Simulation summary

IrLaPt in Imma, using the LaIrNi cell parameters by HSE06 hybrid DFT => density of states within about 0.2 eV of the Fermi level 0.479 states/eV per atom
Al$_4$S$_2$Se$_3$ in C2/m by GGA-PBEsol => formation energy -0.76 eV/atom
AlBa$_2$O$_6$Ta in Fm-3m by HSE06 hybrid DFT => theoretical band gap 4.78 eV
K4H2ClBr in P2/m, +1.5% biaxial strain in the (001) plane by r2SCAN meta-GGA => theoretical smallest direct gap 4.190 eV
Ag$_2$BaMgO$_8$V$_2$ in P-3, +2.25% axial strain in the [1-100] direction by PET-OMAD-S (machine-learned potential) (remark: without LO-TO splitting) => highest zone-center phonon frequency 857 cm-1
BrCl$_3$Cs$_2$I$_2$Sn in Fmm2 by r2SCAN meta-GGA => mean electronic relative permittivity 3.239, long-wavelength refractive index (mean over directions) 1.800
RbSrCaO6I in R3 by HSE06 hybrid DFT => theoretical smallest direct gap 4.904 eV
AgAlCl4 in I-4 by GGA-PBEsol => formation energy -1.21 eV/atom
AlB$_2$GaN$_4$ in Amm2 by r2SCAN meta-GGA => lowest optical phonon at the zone centre (negative if imaginary) 198.6 cm⁻¹
ZrTiAu8 in P4/m by WC (remark: doubtful) => density of states within about 0.2 eV of the Fermi level 0.525 states/eV per atom
Ag$_2$BaIn$_2$Mg in P-3m1 by HSE06 hybrid DFT => theoretical band gap 0.00 eV
Ga$_2$MgSrZn in I-4m2, at a pressure of 1 GPa by r2SCAN meta-GGA => density of states within about 0.2 eV of the Fermi level 0.389 states/eV per atom
Cl$_2$CsIn in R-3m by r2SCAN meta-GGA => theoretical smallest direct gap 3.443 eV
Al$_3$Cu$_2$ in P-3m1 by HSE06 hybrid DFT => volume 14.8 Å³/atom
AlCo$_2$CuPt$_2$ in P4mm by MACE-MPA-0 (machine-learned potential) => shear modulus (Hill average) 77.44 GPa, Young's modulus (Hill average) 204.9 GPa, elastic constant C11 312.9 GPa, elastic constant C12 106.8 GPa, elastic constant C13 170.5 GPa, elastic constant C33 219.5 GPa
delafossite AlCuO$_2$ in R-3m, (10-10) in-plane biaxial strain of +3%, no out-of-plane cell relaxation by HSE06 hybrid DFT => theoretical band gap 3.07 eV
Ag$_2$CdCl$_6$Pb in R3 by HSE06 hybrid DFT => theoretical band gap 3.99 eV
WCu5 in C2/m by EAM (force field) (remark: doubtful: the cell is unstable against strain in DFT) => bulk modulus 116 GPa
Bi$_2$SiZn in I-42d by GGA-PBEsol => volume 30.2 Å³/atom
W2Mo4C5Si in P3m1 by HSE06 hybrid DFT => density of states within about 0.4 eV of the Fermi level 0.247 states/eV per atom
BPtRh$_2$Y in P4/mmm by AM05 => volume 14.6 Å³/atom
ramsdellite TiO2 in Pnma by r2SCAN meta-GGA => static dielectric constant 53.5; vs experiment: TiO2 (rutile, P42/mnm): static permittivity = 173 (single crystal, along the principal crystal axis)
C15 Co$_2$Ti in Fd-3m by SG4 => lowest optical phonon at the zone centre (negative if imaginary) 12.98 cm⁻¹
AlCr$_2$Fe in Pmmm, +2.4% biaxial strain parallel to (001) by GGA-PBEsol (remark: doubtful) => net magnetic moment 0.26 μB/atom